Simulation summary

| Compound | Space group | System | Functional | Result |
|---|---|---|---|---|
| ReB | P-3m1, #164 | - | r²SCAN | mass density 15.62 g/cm^3; E_coh per atom 7.24 eV per atom; density of states at the Fermi level 0.308 per eV per atom |
| RbPbBiTeO6 | Pmn2_1, #31 | - | r²SCAN | ΔEf -1.36 eV per atom |
| Rb2Pd3Se4 | Fmmm, #69 | neutral V_Se | r²SCAN | total magnetic moment difference (cell with one vacancy minus perfect cell) 0.00 μ_B |
| Ba2Ge | Pnma, #62 | - | r²SCAN | ΔEf -0.64 eV per atom |
| Zr2Mn3Si | P6_3/mmc, #194 | - | r²SCAN | shear modulus μ 84 GPa; modulus of elasticity 190 GPa |
| Tl2Cd3ZnO4(BO3)2 | Pbam | - | r²SCAN | mass density 7.42 g/cm^3; E_hull (compound itself excluded from the hull) 37 meV per atom; E_coh per atom 4.30 eV per atom |
| Ni7In4Ge3 | P6/m, #175 | - | r²SCAN | magnetic moment 0.00 Bohr magnetons per atom |
| LaAlTe | Cmcm, #63 | - | r2SCAN+rVV10 | magnetic moment 0.00 Bohr magnetons per atom |